DFT results

InNiGe (#216) by r2SCAN meta-GGA => reflectance (450 nm) 69 %, reflectance (550 nm) 60 %, reflectance (633 nm) 47 %, reflectance (650 nm) 47 %